Calculated properties

Boltzmann equation in PET-OMat, on a structure that the potential relaxed and DFT didn't, with Li's mass set to 1 gives Li4Co3Fe(PO4)4 (space group Pm) (temperature: 300, mass of: Li, mass: 1.0) (remark: without scattering by spins) a κ_L along b at 300 K (BTE, MLIP, one element's mass modified) of 3.83 W/(m·K) and a lattice thermal conductivity along the c axis at 300 K (BTE, machine-learning potential) with the atomic mass of one element changed of 2.42 W/(m·K). Boltzmann equation in PET-OMat, on a structure that the potential relaxed and DFT didn't, with Al's mass set to 45 gives tetragonal IrAl2O6 (space group P42/mnm, No. 136) (temperature: 300, mass of: Al, mass: 45.0) (remark: without scattering by electrons or spins) a κ_L along b at 300 K (BTE, MLIP, one element's mass modified) of 25.00 W/(m·K) and a lattice thermal conductivity along the c axis at 300 K (BTE, machine-learning potential) with the atomic mass of one element changed of 26.59 W/(m·K).